{"formula": "step in which adsorbed RhCl(PF₃)₂ and adsorbed Si react to give adsorbed Rh(PF₃)₂ and adsorbed SiCl on Rh(111)", "xc": "harmonic transition-state theory on RPBE//rev-vdW-DF2", "remark": "the saddle is only one stage's, and another may be higher; DFT didn't follow the whole path", "log10 of the forward rate coefficient in s⁻¹ per surface site at 200 °C, for unit coverages of the reactants": 10.5, "log10 of the forward rate coefficient in s⁻¹ per surface site at 300 °C, for unit coverages of the reactants": 10.9, "log10 of the forward rate coefficient in s⁻¹ per surface site at 400 °C, for unit coverages of the reactants": 11.1, "log10 of the backward rate constant in site⁻¹ s⁻¹ at 300 °C and unit coverages": 3.5}